Calculated properties

According to HSE06 ΔSCF on r²SCAN+rVV10 geometries, a surface Hf atom (bonded to 6 O, and to C of the adsorbate; 1.2 Å below the adsorbate-free surface's top heavy atom) beside intact adsorbed CO on pristine monoclinic HfO$_2$(001) (areal coverage of 0.95 per square nanometer) (remark: its lab check passed, but had no case like this; the surface is metastable, as it has a lower form; its calibration, in a metal, may not carry over; a bond of the surface opens; less sure for a transition metal in a compound) has a Hf 4f7/2 binding energy (referenced to the vacuum level of the adsorbate-free surface, calibrated to one measured line) of 21.84 eV.